First-principles data

compound; symmetry; case; method; remark; result
diamond cubic Si; No. 227; Fe_Si, charge +1, spin 3/2, about Cs symmetry, nucleus: Si with 4 Si at 2.35 to 2.38 Å, 3.92 Å from the atom with the most spin; DD-PBE0 on HSE06 geometries; "not fully relaxed; may be spin-contaminated; not a gapped ground state in this method; sensitive to the k-mesh"; integrated spin magnetization in the atom's Voronoi volume 0.012 electrons
4H-CSi; No. 186; (O_i + O_i) complex, 4H polytype, charge -1, spin 1/2, about C1 symmetry, nucleus: Si with 2 O at 1.63 to 1.75 Å and 3 C at 1.87 to 1.95 Å, 1.95 Å from the atom with the most spin; HSE06 hybrid DFT; this charge is never the stable one; "integrated spin magnetization in the atom's Voronoi volume 0.015 electrons; s contribution to the site's PAW-sphere spin magnetisation -0.002 electrons; local p-channel spin population (PAW-sphere projection) 0.007 electrons; N_d↑ − N_d↓ in the atom's PAW sphere 0.008 electrons"
monoclinic HfO2; P21/c; interstitial Ru, charge +2, spin 1, about Ci symmetry, nucleus: Ru with 4 O at 2.00 Å and 2 Hf at 2.56 to 2.57 Å, part of the defect and with the most spin; HSE06 hybrid DFT; the ground state is unsure; "integrated spin magnetization in the atom's Voronoi volume 1.640 electrons; s contribution to the site's PAW-sphere spin magnetisation 0.026 electrons; local p-channel spin population (PAW-sphere projection) 0.004 electrons; N_d↑ − N_d↓ in the atom's PAW sphere 1.506 electrons"
beta-N4Si3; -; Fe_Si, charge +1, spin 5/2, about Cs symmetry, nucleus: Si with 4 N at 1.72 to 1.76 Å, 3.17 Å from the atom with the most spin; HSE06 hybrid DFT; "a state with opposed spins is lower; not HSE06's ground state"; "integrated spin magnetization in the atom's Voronoi volume 0.006 electrons; s contribution to the site's PAW-sphere spin magnetisation -0.002 electrons; local p-channel spin population (PAW-sphere projection) -0.005 electrons; N_d↑ − N_d↓ in the atom's PAW sphere 0.007 electrons"
zinc blende Si0.5Ge0.5; -; H_i, an ordered alloy, charge 0, spin 1/2, about C3v symmetry, nucleus: Ge with 4 Si at 2.40 to 2.42 Å, 4.0 Å from the atom with the most spin, mean of 3 alike; PBEsol on HSE06 geometries; "this charge is never the stable one; probably depends on the cell's size; sensitive to the k-mesh"; integrated spin magnetization in the atom's Voronoi volume 0.015 electrons
alpha-quartz O2Si; -; Au_i, charge +2, spin 1/2, about C2 symmetry, nucleus: Au with 2 O at 2.04 Å, part of the defect and with the most spin; PBEsol on HSE06 geometries; -; integrated spin magnetization in the atom's Voronoi volume 0.496 electrons